Computed values

At the MEAM (force field) level, the (110) surface of Mo2Pd3 [I4/mmm] (3.8 Å film) shows a surface energy of 2.04 J/m2.
According to PET-OMat-S (machine-learned potential), Mg₈Bi [I4/mmm] has a shear modulus (Hill average) of 15.98 GPa, a Young's modulus (Hill average) of 42.29 GPa, an elastic constant C11 of 63.64 GPa, an elastic constant C12 of 29.94 GPa, an elastic constant C13 of 28.30 GPa and an elastic constant C33 of 59.18 GPa.
According to HSE06 hybrid DFT, a rhenium substitutional on copper in CuCNS [P6₃mc] (substituted fraction x = 1/8) has a lattice constant a of 3.823 Å, a lattice constant c of 11.11 Å, a mean distance from the doped site to its nearest neighbour of 1.996 Å and a change in volume per atom of -2.074 %.
At the HSE06 hybrid DFT level, an YGeS(101) slab [P4/nmm] (film thickness 10.3 Å) (remark: doubtful) shows a work function of 4.27 eV.
According to HSE06 hybrid DFT, Mg₃MnO₄ [I4/mmm] (remark: not the ground state) has a volume of 9.8 Å³/atom.
At the PBEsol+SOC level, a (0001)-oriented film of RhPd (~9 Å thick ({0001} of the parent hexagonal lattice), outermost Pd replaced by Au) shows a density of states within about 0.2 eV of the Fermi level of 1.184 states/eV per atom.
At the DFT (PBEsol) level, an YScMn₂CSi₂(010) slab [Cm] (film thickness 7.4 Å) shows a net moment of 0.40 μB/atom.
At the r2SCAN meta-GGA level, Ag₅Al₃ [I4mm] shows a density of states within about 0.4 eV of the Fermi level of 0.237 states/eV per atom.
At the r2SCAN meta-GGA level, ScV₃O₆ [R3] shows a volume of 10.5 Å³/atom.
At the MACE-MPA-0 (machine-learned potential) level, a tungsten substitutional on molybdenum (site 2 of 2) in V₅Mo₃ [P4/mmm] (substituted fraction x = 1/12) shows a substitution energy of 0.12 eV.
At the DFT (PBEsol) level, Sc substituting for Ca (16-fold site) in Ca3Au2Ga7 [C2/m] (1 in 9) shows a density of states within about 0.4 eV of the Fermi level of 0.359 states/eV per atom.
At the SevenNet-l3i5 (machine-learned potential) level, a Li₂PbGeSe₄(100) slab [I-42m] (film thickness 10.3 Å) shows a surface energy of 0.25 J/m2.